the second transition state of Si-Ge bond rupture in the wet etching of SiGe by aqueous HF2⁻ (cluster model Si(GeH3)F2-GeH3) (3 further explicit waters, etchant at 1 mol/L, associative path; at this point: Si-F forms and H transfer) was studied in B3LYP-D4/C-PCM, where its Si–Ge distance to the leaving group equals 2.415 Å, its modulus of the imaginary frequency ωi equals 164 cm-1, its silicon–fluorine separation along the forming bond equals 2.272 Å and its angle between the incoming and leaving groups at the reaction center equals 80 deg.
HfCl4 on GaN(10-10) where each outermost Ga holds one OH and each outermost N holds one H (associative (non-dissociative) adsorption at 1.01 nm⁻²) was studied in r²SCAN+rVV10, where its net Bader charge of the adsorbate equals -0.12 e and its vacuum level shift ΔE_vac due to adsorption equals 1.46 eV.
A surface Al atom (bonded to 3 O, and to O of the adsorbate; 0.4 Å above the adsorbate-free surface's top heavy atom) beside adsorbed atomic O on bare (0001) surface of α-Al2O3 (at a coverage of 0.73/nm²) was studied in PBEsol ΔSCF on r²SCAN+rVV10 geometries (remark: its calibration, in a metal, may not carry over), where its aluminum 2p3/2 ionisation energy referred to the adsorbate-free surface's vacuum level after calibration against a single measured line equals 78.78 eV.
atomic H adsorbed on fluorinated bixbyite Y2O3(111), with 3.1 bridging F per nm² (coverage 0.52 per nm²) was studied in HSE06-D3//r²SCAN+rVV10 (remark: not checked against measurements), where its electronic adsorption energy ΔE_ads, exothermic negative equals -1.27 eV and its adsorption energy referenced to half a gas-phase H2 molecule equals 1.00 eV.
polar orthorhombic (Pca21) HfO2 (stress-free, single domain, axis 1 the long one and 3 along the polarization as counted from fluorite) was studied in LDA (remark: not checked against measurements), where its piezoelectric charge constant d33 equals -2.5 pm/V, its piezoelectric charge constant d31 equals -1.4 pm/V, its piezoelectric charge constant d32 equals -1.8 pm/V, its piezoelectric charge constant d15 equals -1.6 pm/V, its piezoelectric charge constant d24 equals 7.3 pm/V and its effective piezoelectric coefficient d33,f of a clamped film along c equals -3.64 pm/V.
HfZrO4 (Pc) (polar orthorhombic phase, Hf and Zr in alternate (001) planes, atom: O with 2 Hf at 2.12 to 2.24 Å and 2 Zr at 2.15 to 2.26 Å) was studied in r²SCAN ΔSCF (remark: such values missed their lab check), where its O 1s XPS chemical shift vs. the mean of all oxygen sites in the defect-free crystal equals 0.21 eV.
Cl interstitial in amorphous Ga-Zn-O (Ga:Zn = 1:5) (EF at the CBM, referenced to ½Cl2) was studied in HISS (remark: a learned potential made the glass; not checked against measurements), where its SD of E_form over sites (charge state -1) equals 0.37 eV.
The reaction O-H* + ZnEt2 → O-ZnEt* + C2H6 (first ligand exchange) on hydroxylated anatase TiO2(001) with 4.7×10¹⁴ cm⁻² terminal OH groups (surface supercell of 1.28 nm²) was studied in transition-state theory on rev-vdW-DF2//r²SCAN+rVV10 (remark: r2SCAN+rVV10 missed its lab check on barriers), where its log10 of the surface reaction rate constant in s⁻¹, starting from the adsorbed state, at 100 °C equals 9.6, its log10 of the surface reaction rate constant in s⁻¹, starting from the adsorbed state, at 200 °C equals 10.2, its log10 of the surface reaction rate constant in s⁻¹, starting from the adsorbed state, at 300 °C equals 10.5 and its log10 of the surface reaction rate constant in s⁻¹, starting from the adsorbed state, at 400 °C equals 10.8.